Computed values

DFT-r2SCAN run on SnZn3 in P-1 finished: average net Bader charge per Zn atom = 0.02 e, average net Bader charge per Sn atom = -0.05 e
DFT-r2SCAN run on CoNi3Ga4 in I4/mmm (remark: metallic, and in good metals electrons carry most of the heat) finished: Pugh's ratio B/G = 2.65, P-wave velocity V_P = 5.39 km s⁻¹, transverse elastic wave velocity v_t = 2.70 km s⁻¹, Debye-averaged speed of sound = 3.03 km s⁻¹, T_Debye = 394 K, lower limit of lattice thermal conductivity = 1.1 W/m·K
DFT-r2SCAN run on Au9Ag2Pt in P4/mmm finished: L* (CIELAB colour) = 82, a* coordinate in CIELAB color space = 4, b* value = 10, CIE 1976 a,b chroma = 11
DFT-HSE06 run on Cd3K2Br8 in C2/m finished: calculated minimum direct band gap = 4.19 eV, calculated band gap with SOC = 4.08 eV
DFT-r2SCAN run on AlMgB4 in Pbam finished: N_3p(E_F) of Al in states/(eV·Al atom) = 0.046, N_2p(E_F) of B in states/(eV·B atom) = 0.097
DFT-r2SCAN run on In7Pd5Sr in Imm2 finished: R(450 nm) = 52 %, R(550 nm) = 58 %, R(633 nm) = 63 %, R(650 nm) = 65 %
DFT-r2SCAN run on NbPaK2O6 in P4mm finished: Nb–O nearest-neighbor distance = 1.81 Å, Pa–O nearest-neighbor distance = 2.16 Å, K–O nearest-neighbor distance = 2.90 Å
r2SCAN+U run on double perovskite WCoCa2O6 finished: elastic shear modulus = 71.8 GPa, Young's modulus (Y) = 187 GPa, Poisson's ratio σ = 0.30, density = 5.97 g/cm^3, modulus of hydrostatic compression = 155 GPa, elastic anisotropy (universal index) = 0.14